Computed values

Formula  Symmetry  Case  Functional  Remark  Ionization potential [eV]
ordered Mg0.75Zn0.25O(100) surface  #44  t_film = 8.7 Å  PBEsol  -  5.17
InGaBi2  I-42d  (110) surface, 9.2 Å film  PBEsol  -  4.11
BaSnF6(001) surface  #225  t_film = 9.1 Å  TASK  -  9.46
Pt2Se3Te  C2/m  sheet, 2 layers  rVV10  -  4.86
WSTe  -  Bi substitutional on Te in a sheet, substituted fraction x = 1/12  HSE06  doubtful  5.19
NaRhS2  P-3m1  (11-20) surface, 9.0 Å film  r2SCAN  -  4.80
Zr3S5Te  #157  2D sheet, 1-layer  HSE06+D3  -  6.47
Ca2MnI6  -  Br substitutional on I in a sheet, substituted fraction x = 1/24  HSE06  -  7.09